DFT results

hybrid DFT (HSE06) gives BaY2Se3 [P-3m1, no. 164] (C2/m ordering) a computed electronic band gap of 0.00 eV.
hybrid DFT (HSE06) gives Ru2NiAl [P4/mmm, no. 123] a computed electronic band gap of 0.00 eV.
PBE0 predicts that arsenic triselenide [C2/m, no. 12] has a computed electronic band gap of 1.61 eV. When As2Se3 (amorphous) is measured, the optical gap is 1.75 eV (approximate).
hybrid DFT (HSE06) predicts that SrAuO2 [Cmmm, no. 65] (remark: doubtful) has a computed electronic band gap of 0.47 eV.
PBE0@PBE predicts that MgZnSe2 [P3m1] has a computed electronic band gap of 3.36 eV.
SOGGA gives InGeS3 [C2/m, no. 12] a computed electronic band gap of 0.61 eV.
DFT (r2SCAN) gives Ti4Ru2NiAl9 [P4mm, no. 99] (+3% uniaxial strain parallel to [001]) a computed electronic band gap of 0.00 eV.
SOGGA predicts that YZr2Al4 [I4/mmm, no. 139] has a computed electronic band gap of 0.00 eV.
hybrid DFT (HSE06) gives Ag2SnS2Te [Cmc21] (+1.5% uniaxial strain along [100]) a computed electronic band gap of 1.20 eV.
GW (G0W0@r2SCAN) predicts that Ag2InGaS4 [I-42m, no. 121] has a computed electronic band gap of 1.47 eV.
rVV10 gives C4S6 [P2_1/c, no. 14] (-3% equibiaxial strain in (010)) a computed electronic band gap of 1.57 eV.
evGW@r2SCAN gives La4Y3AlO12 [P-1] (+2.4% biaxial strain in the (100) plane) a computed electronic band gap of 7.64 eV.